With r2SCAN, we obtain for hexagonal AlMnSm₃S₇ (space group #173) a shear modulus of 35 GPa and a Young's modulus of 89 GPa.
With HSE06, we obtain for palmierite-type Nb₂Ba₃O₈ a highest vibration at Γ, without the longitudinal shift, in HSE06 of 875 cm⁻¹.
Calculations on hexagonal SmO₃H₃ with r²SCAN+rVV10 (remark: 4f moments left out) yield a magnetic moment of 0.00 μB/atom.
With HSE06, we obtain for KLaW2O8 (space group C2/m) a calculated band gap of 5.29 eV.